Calculated properties

bare TiN(100), reaction MoO2Cl2 → MoO2Cl* + Cl* at a full inhibitor layer of 1,3-dimethylimidazol-2-ylidene (bound by IMe → C5H7N2* + ½ H2; 3.4 per nm²), less one molecule per cell,, 1.78 nm² cell by r2SCAN+rVV10 (remark: not checked against measurements; its electronic state is in doubt) → transition-state energy relative to the separated reactants -3.84 eV, Ea from the adsorbed state 0.94 eV, transition-state destabilization by the inhibitor (positive if raised), inhibited minus uninhibited surface at their respective best sites 0.12 eV, E(adsorbed products) − E(separated reactants) -4.04 eV
amorphous Ta2O5 with 4.7 OH per nm², reaction [C2H5O]* + MoO2Cl2 → Cl* + [C2H5O]MoO2Cl at a full inhibitor layer of ethanol (bound by EtOH + OH* → C2H5O* + H2O; 4.7 per nm²), 1.27 nm² cell by ωB97M-V//r2SCAN+rVV10 (remark: not checked against measurements; from a constrained structure, not a true saddle; one patch of a glass that a learned potential made; the products lie above the transition state; the slab has a lower form) → transition-state energy relative to the separated reactants -0.69 eV
amorphous SiO2 surface with an OH density of 4.1 nm⁻², reaction Mo(CO)6 → Mo(CO)5* + CO at a full inhibitor layer of bis(dimethylamino)dimethylsilane (bound by SiMe2(NMe2)2 + H* → SiC4H12N* + C2H7N; 2.1 per nm²), simulation cell cross-section 1.45 nm² by optB88-vdW//r2SCAN+rVV10 (remark: not checked against measurements; one patch of a glass that a learned potential made; the slab has a lower form) → transition-state energy relative to the separated reactants 0.79 eV, Ea from the adsorbed state 1.56 eV, transition-state destabilization by the inhibitor (positive if raised), inhibited minus uninhibited surface at their respective best sites 0.65 eV, E(adsorbed products) − E(separated reactants) 0.60 eV, ΔE_rxn (separated reactants → separated products) 0.78 eV
hydrogenated amorphous silicon, with 10% H (modelled as H12Si108), reaction Si-Si + NH3 → Si-NH2 + H-Si of one molecule with one Si-Si bond, at one 2.48 Å bond picked for a low transition state, with the attacked Si bonded to 1 H and 3 Si, and the leaving Si to 4 Si at angles of 101°, 118° and 126° to the bond by r2SCAN on r2SCAN+rVV10 geometries (remark: barely checked against measurements; a learned potential made the glass; some cells of the glass have a lower form; probably about 0.2 eV too low, to judge by coupled cluster on molecules; the highest of 2 saddles) → TS energy (relative to the isolated molecule and bare glass) 0.57 eV
amorphous Al2O3 surface with an OH density of 7.2 nm⁻², reaction [C2H3O2]* + MoF6 → F* + [C2H3O2]MoF5* at a full inhibitor layer of acetic acid (bound by AcOH + OH* → C2H3O2* + H2O; 5.4 per nm²), less one molecule per cell,, simulation cell cross-section 1.11 nm² by HSE06-D3(BJ)//r2SCAN+rVV10 (remark: not checked against measurements; from a constrained structure, not a true saddle; one patch of a glass that a learned potential made; the reference layer relaxed to a lower form; the slab has a lower form) → transition-state energy relative to the separated reactants 0.25 eV, Ea from the adsorbed state 0.78 eV
amorphous HfO2 surface with an OH density of 6.7 nm⁻², reaction HfCl4 → HfCl3* + Cl* at a full inhibitor layer of trimethoxy(phenyl)silane (bound by SiPh(OMe)3 + H* → SiC8H11O2* + CH4O; 2.5 per nm²), simulation cell cross-section 1.19 nm² by HSE06-D3(BJ)//r2SCAN+rVV10 (remark: not checked against measurements; an unconfirmed saddle; one patch of a glass that a learned potential made) → transition-state energy relative to the separated reactants 0.94 eV, Ea from the adsorbed state 1.99 eV, transition-state destabilization by the inhibitor (positive if raised), inhibited minus uninhibited surface at their respective best sites 3.31 eV
pristine W(110), reaction SiH3(NSi2H6) → SiH2(NSi2H6)* + H* at a full inhibitor layer of aniline (bound by aniline → C6H6N* + ½ H2; 2.0 per nm²), less one molecule per cell,, simulation cell cross-section 1.48 nm² by rev-vdW-DF2//r2SCAN+rVV10 (remark: not checked against measurements) → transition-state energy relative to the separated reactants -5.46 eV, Ea from the adsorbed state 0.01 eV, transition-state destabilization by the inhibitor (positive if raised), inhibited minus uninhibited surface at their respective best sites 0.53 eV, E(adsorbed products) − E(separated reactants) -5.80 eV
amorphous Si3N4 with 4.3 NH2 and 4.3 NH per nm², reaction N-H* + HfCp(NMe2)3 → N-Hf(C5H5)(NMe2)2* + HNMe2 (HfCp(NMe2)3 = (cyclopentadienyl)tris(dimethylamido)hafnium) at a full inhibitor layer of acetic acid (bound by AcOH + NH2* → C2H3O2* + NH3; 4.3 per nm²), less one molecule per cell,, 1.16 nm² cell by r2SCAN+rVV10 (remark: not checked against measurements; its edge-sharing tetrahedra may be unusually reactive; one patch of a glass that a learned potential made; the slab has a lower form) → transition-state energy relative to the separated reactants 0.46 eV, Ea from the adsorbed state 1.40 eV, transition-state destabilization by the inhibitor (positive if raised), inhibited minus uninhibited surface at their respective best sites 0.94 eV, E(adsorbed products) − E(separated reactants) -0.19 eV, ΔE_rxn (separated reactants → separated products) -0.93 eV
pristine Ru(0001), reaction [C4H10O3P]H* + Ru(EtCp)2 → [C4H10O3P]Ru(EtCp)* + EtCpH (Ru(EtCp)2 = bis(ethylcyclopentadienyl)ruthenium) at a full inhibitor layer of butylphosphonic acid (bound by BuPO3H2 → PC4H10O3* + ½ H2; 5.7 per nm²), simulation cell cross-section 1.57 nm² by rev-vdW-DF2//r2SCAN+rVV10 (remark: not checked against measurements; from a constrained structure, not a true saddle; the reference layer relaxed to a lower form) → transition-state energy relative to the separated reactants 7.08 eV, Ea from the adsorbed state 7.68 eV
amorphous TiO2 surface with an OH density of 4.1 nm⁻², reaction [C4H9O3P]H* + MoO2Cl2 → [C4H9O3P]MoO2Cl* + HCl at a full inhibitor layer of butylphosphonic acid (bound by BuPO3H2 + OH* → PC4H10O3* + H2O; 3.4 per nm²), simulation cell cross-section 1.46 nm² by optB88-vdW//r2SCAN+rVV10 (remark: not checked against measurements; from a constrained structure, not a true saddle; one patch of a glass that a learned potential made; the products lie above the transition state) → transition-state energy relative to the separated reactants -0.39 eV
non-crystalline SiOₓ of composition x = 1.5 (Si44O66 cell), reaction Si-Si + HF → Si-F + H-Si of one molecule with one Si-Si bond, at one 2.37 Å bond picked for a low product, with the attacked Si bonded to 3 O and 1 Si, and the leaving Si to 2 O and 2 Si at angles of 99°, 109° and 117° to the bond by r2SCAN on r2SCAN+rVV10 geometries (remark: barely checked against measurements; the glass is a bond-switching model; other bonds change too; probably about 0.2 eV too low, to judge by coupled cluster on molecules) → TS energy (relative to the isolated molecule and bare glass) 1.54 eV, E_act with respect to the molecule's most favorable state next to the bond 1.72 eV
bare Mo(110), reaction MoO2Cl2 → MoOCl2* + O* at a full inhibitor layer of acetic acid (bound by AcOH → C2H3O* + O* + ½ H2; 3.9 per nm²), 1.54 nm² cell by rev-vdW-DF2//r2SCAN+rVV10 (remark: not checked against measurements; its electronic state is in doubt) → transition-state energy relative to the separated reactants -1.59 eV, Ea from the adsorbed state 0.11 eV, transition-state destabilization by the inhibitor (positive if raised), inhibited minus uninhibited surface at their respective best sites 3.05 eV
borophosphosilicate glass (Si28B6P4O75, B:P:Si = 3:2:14), reaction B-O + H2 → B-H + H-O of one molecule with one B-O bond, min. found across such bonds by PBE0-D3(BJ) on r2SCAN+rVV10 geometries (remark: barely checked against measurements; the glass is a bond-switching model; probably about 0.2 eV too low, to judge by coupled cluster on molecules; the attacked bond doesn't fully break) → TS energy (relative to the isolated molecule and bare glass) 0.83 eV
pristine Cu(111), reaction [C6H6N]* + TaCl5 → Cl* + [C6H6N]TaCl4 at a full inhibitor layer of aniline (bound by aniline → C6H6N* + ½ H2; 5.4 per nm²), less one molecule per cell,, simulation cell cross-section 1.48 nm² by optB88-vdW//r2SCAN+rVV10 (remark: not checked against measurements; a higher saddle may lie on the way; a lower path may exist; an unconfirmed saddle) → transition-state energy relative to the separated reactants 1.83 eV, Ea from the adsorbed state 2.46 eV
La2Si2O7 glass, reaction Si-O + H2O → Si-OH + H-O of one molecule with one Si-O bond, one site chosen for a low-lying TS, bond length 1.61 Å, attacked Si neighbors: 4 O, leaving O neighbors: 1 Si + 2 La, angles to the bond: 115°, 144° by r2SCAN on r2SCAN+rVV10 geometries (remark: barely checked against measurements; a learned potential made the glass; other bonds change too; probably about 0.2 eV too low, to judge by coupled cluster on molecules; the search is unsure in glasses with a metal; the highest of 2 saddles; the attacked bond doesn't fully break) → TS energy (relative to the isolated molecule and bare glass) 0.30 eV
clean C54-TiSi2(001), reaction Hf(NMe2)4 → Hf(NMe2)3* + NMe2* (Hf(NMe2)4 = tetrakis(dimethylamido)hafnium) at a full inhibitor layer of 3-hexyne (bound by hexyne → C6H9* + H*; 2.6 per nm²), simulation cell cross-section 1.57 nm² by optB88-vdW//r2SCAN+rVV10 (remark: not checked against measurements; the slab has a lower form) → transition-state energy relative to the separated reactants 1.73 eV, Ea from the adsorbed state 2.57 eV, transition-state destabilization by the inhibitor (positive if raised), inhibited minus uninhibited surface at their respective best sites 4.44 eV, E(adsorbed products) − E(separated reactants) 1.43 eV